DFT results

tetragonal Zr<sub>2</sub>Zn (space group I4/mmm) was studied in DFT-r2SCAN, where its theoretical band gap equals 0.0 eV.